DFT results

Task: estimate the r2SCAN+SOC result for Ti3Si5Ge in C2.
Answer: calculated bandgap 0.0 eV

Task: estimate the HSE12s result for Cd2Zn2Hg2S3Se3 in P1, No. 1.
Answer: calculated bandgap 1.4 eV

Task: estimate the LDA result for Hg2Al3GaTe8 in C2, No. 5.
Answer: calculated bandgap 1.0 eV

Task: estimate the HSE12+SOC result for Li2ThBi2 in P-3m1, No. 164 (under 3 GPa pressure) (remark: doubtful: the gap is so narrow that the bands may be crossed or inverted).
Answer: calculated bandgap 0.1 eV